First-principles data

The (10-10) surface of delafossite AgAlO2 (R-3m) (5.8 Å film) was studied in PBEsol, where its surface energy per unit area equals 2.41 J m⁻².
A (1 0 0)-oriented surface of VCo3Ni4 (I4/mmm) (t_film = 3.4 Å) was studied in PBEsol+SOC (remark: doubtful: it includes the strain energy of another functional's geometry), where its surface energy per unit area equals 2.81 J m⁻².
Within SOGGA, the (100) surface of Ni6SnSe2 (I4mm) (3.6 Å film) (remark: doubtful: it includes the strain energy of another functional's geometry) is found to have a surface energy per unit area of 1.49 J m⁻².
Within PET-MAD-S 1.6 (machine-learned potential), the (100) surface of SrSnS2F (P4/nmm) (7.8 Å film) is found to have a surface energy per unit area of 0.46 J m⁻².
Within HSE06, a (11-20)-oriented surface of ordered Ba0.5Ca0.5PtGa (P-3m1) (t_film = 8.8 Å) (remark: doubtful: it includes the strain energy of another functional's geometry) is found to have a surface energy per unit area of 0.75 J m⁻².
The (100) surface of Hf4CoBi2 (I4/mcm) (10.9 Å film) was studied in PBEsol, where its surface energy per unit area equals 1.42 J m⁻².
Within EAM (force field), a (0 0 1)-oriented surface of Fe4Pt3Pd2 (C2/m) (t_film = 23.0 Å) is found to have a surface energy per unit area of 3.12 J m⁻².
A (10-10)-oriented surface of PdSn (P6_3/mmc) (t_film = 14.1 Å) was studied in optB88-vdW (remark: doubtful: it includes the strain energy of another functional's geometry), where its surface energy per unit area equals 1.03 J m⁻².
A (0 0 1)-oriented surface of V10Mo (C2/m) (t_film = 5.6 Å) was studied in PBEsol, where its surface energy per unit area equals 3.21 J m⁻².
Within HSE06, a (1 1 0)-oriented surface of Mg2AuAg (Fm-3m) (t_film = 11.5 Å) (remark: doubtful: it includes the strain energy of another functional's geometry) is found to have a surface energy per unit area of 0.90 J m⁻².
Within EAM (force field), a (1 0 0)-oriented surface of TiAu4 (I4/m) (t_film = 9.7 Å) is found to have a surface energy per unit area of 1.18 J m⁻².
Within rMS-RPBEl, a (0 0 1)-oriented surface of MgRh4Se8 (F-43m) (t_film = 15.6 Å) (remark: doubtful: it includes the strain energy of another functional's geometry) is found to have a surface energy per unit area of 0.25 J m⁻².
A (1 1 0)-oriented surface of Sr4AuGa (P4/mmm) (t_film = 10.9 Å) was studied in r2SCAN (remark: doubtful: it includes the strain energy of another functional's geometry), where its surface energy per unit area equals 0.50 J m⁻².
Within PET-OMat-S (machine-learned potential), a (0 1 0)-oriented surface of NpPt (Cmcm) (t_film = 20.6 Å) is found to have a surface energy per unit area of 0.86 J m⁻².
Within optB88-vdW, a (11-20)-oriented surface of GaAl5 (P-6m2) (t_film = 8.5 Å) (remark: doubtful: it includes the strain energy of another functional's geometry) is found to have a surface energy per unit area of 0.86 J m⁻².
Within PBEsol, a (1 1 0)-oriented surface of NbVMo2 (Fm-3m) (t_film = 6.6 Å) is found to have a surface energy per unit area of 3.00 J m⁻².